Simulation summary

r2SCAN predicts that a two-dimensional (2D) nanosheet of IrO$_{2}$ (+2% biaxial strain in its plane) has a lowest optical phonon at the zone centre (negative if imaginary) of 414.4 cm⁻¹.
MACE-MPA-0 (machine-learned potential) predicts that C$_{4}$Hf$_{5}$Mo (space group P$\bar{3}$m1) has a volume of 15 Å³/atom.
PET-MAD-S 1.6 (machine-learned potential) gives Ba$_{2}$O$_{6}$SnTi (space group Amm2) a volume of 14 Å³/atom.
PBE gives TeSe (space group C2) (C2 order with 33% unlike pairs) (remark: doubtful: it includes the strain energy of another functional's geometry) an energy of formation of 0.0 eV/atom.
WC gives ordered In$_{0.75}$Ga$_{0.25}$S (space group Cmmm) (on the lattice of In3GaSe4) a density of states within about 0.2 eV of the Fermi level of 0.314 states/eV per atom.
rVV10 gives VFeP2S6 (space group C2) (at 3 GPa) a longest distance from Fe to its first shell of neighbours of 2.650 Å and a change in volume of -6.697 %.
PET-OMat-S (machine-learned potential) predicts that ScGaAl2N4 (space group P-42m) has a shear modulus (Hill average) of 78.59 GPa, a Young's modulus (Hill average) of 203.6 GPa, an elastic constant C11 of 233.1 GPa, an elastic constant C12 of 128.4 GPa, an elastic constant C13 of 133.2 GPa and an elastic constant C33 of 237.2 GPa.
PBE predicts that Cu$_{2}$TiW (space group Pmm2) has a density of states within about 0.2 eV of the Fermi level of 0.806 states/eV per atom and a mean Fermi velocity of 3.733 10⁵ m/s.